Task: estimate the the Bethe-Salpeter equation (on r2SCAN's bands) result for H1 Li4 N1 (I4$_1$/a).
Answer: binding energy of the lowest singlet exciton by the Bethe-Salpeter equation 0.464 eV and height of the lowest singlet exciton above the lowest triplet 99.0 meV

Task: estimate the G0W0 from r2SCAN (with r2SCAN's spin-orbit coupling added) result for O7 Se1 Te2 (P$\bar{1}$).
Answer: theoretical least direct gap by G0W0 with spin-orbit coupling 5.15 eV and theoretical excess of the least direct gap over the band gap by G0W0 with spin-orbit coupling 0.02 eV